Computed values

| compound | symmetry | system | theory | surface energy [J m-2] |
|---|---|---|---|---|
| TiPtSi2(010) surface | Pmc21, #26 | 13.3 Å slab | PET-OMat-S (machine-learned potential) | 1.52 |
| ordered Sr0.5Ca0.5Te(110) surface | P4/mmm, #123 | 12.9 Å slab | PBEsol+D3(BJ) | 0.62 |